| compound | symmetry | system | functional | result |
|---|---|---|---|---|
| spinel ZnIn2O4 | Fd-3m | (110) surface, ending in half a plane of InO2 over ZnInO2, from the bulk band edges | HSE06 | E$_{vac}$ − E$_{CBM}$ 4.79 eV |
| Mg$_{0.5}$Ni$_{1.5}$GeO$_{4}$ | Fd$\bar{3}$m | randomly substituted solid solution | r2SCAN+U | average Ni–O bond length 2.06 Å; average Mg–O bond length 2.06 Å |
| m-zirconium dioxide | - | Al$_{\mathrm{Zr}}$–Hf$_{\mathrm{Zr}}$ | HSE06 | (0/−1) level relative to the valence band maximum 0.90 eV; (0/−1) level's depth below the conduction band minimum 4.31 eV |
| Ba4MnGa2S6F4 | Cmce | (001) surface, ending in half a plane of F over Ga | r²SCAN | out-of-plane displacement of outer fluorine atoms (positive away from the slab centre) -0.30 Å |